Computed values

niobium metal (Fd-3m, No. 227) by PET-MAD-S 1.6 (machine-learned potential) -> bulk modulus B_0 151 GPa [experiment: Nb (bcc, Im-3m): bulk modulus = 170.2 GPa]
Ga2NP (Pmc2_1, No. 26) by HSE06 -> bulk modulus B_0 127 GPa
Al4Mo (I4/m, No. 87) by PET-MAD-S 1.6 (machine-learned potential) (remark: doubtful: the cell is unstable against strain in DFT) -> bulk modulus B_0 120 GPa
Fe2Co2Pd5Au3 (Cm) by EAM (force field) -> bulk modulus B_0 185 GPa
B8Co3Ni5 (Cm, No. 8) by PET-OMat-S (machine-learned potential) -> bulk modulus B_0 274 GPa
Hg3MgSSeTe2 (Cm, No. 8) by MACE-MPA-0 (machine-learned potential) -> bulk modulus B_0 36 GPa
Al2MgP2 (P6_3/mmc, No. 194), in the MgIn2P2 lattice by PBEsol -> bulk modulus B_0 37 GPa
WAs2 (Cmc21) by PET-MAD-S 1.6 (machine-learned potential) -> bulk modulus B_0 150 GPa
Pt2Ta3TiW2 (I4mm, No. 107) by EAM (force field) -> bulk modulus B_0 199 GPa
B2GaIn4P7 (Imm2, No. 44) by MACE-MPA-0 (machine-learned potential) -> bulk modulus B_0 70 GPa
Ba4Bi2CaN2Sr (Cmmm, No. 65) by SOGGA -> bulk modulus B_0 43 GPa
PSb2Y3 (P-3m1, No. 164) by PET-OMAD-S (machine-learned potential) -> bulk modulus B_0 70 GPa
AsBiO5Pb (P-1, No. 2) by SevenNet-0 (machine-learned potential) -> bulk modulus B_0 25 GPa
ZnGaSnBi3 (Imm2), on the lattice of ZnGaSnSb3 by r²SCAN -> bulk modulus B_0 63 GPa
Cl6KLiMn (P312, No. 149) by MACE-MPA-0 (machine-learned potential) -> bulk modulus B_0 11 GPa
Ag2AlLiSc4 (R-3m, No. 166) by HSE06 -> bulk modulus B_0 71 GPa
BaFeHO2 (P4/mmm, No. 123) by PBEsol -> bulk modulus B_0 124 GPa
TcPt3O6 (Cmmm) by MACE-MPA-0 (machine-learned potential) -> bulk modulus B_0 179 GPa
Y3RuGa3Ge2 (P-62m) by PET-MAD-S 1.6 (machine-learned potential) -> bulk modulus B_0 82 GPa
BaHfNb2O8 (P-3m1, No. 164) by CHGNet 0.3.0 (machine-learned potential) -> bulk modulus B_0 43 GPa
Co4Ta5W (P4/mmm, No. 123) by PBEsol -> bulk modulus B_0 246 GPa
CaCu2O6Zn3 (P31m, No. 157) by r²SCAN -> bulk modulus B_0 133 GPa
As6B4BiGa4Sb (Pm, No. 6) by PET-OMAD-S (machine-learned potential) -> bulk modulus B_0 81 GPa
half-Heusler zirconium nickel tin (F-43m, No. 216) by SevenNet-0 (machine-learned potential) -> bulk modulus B_0 116 GPa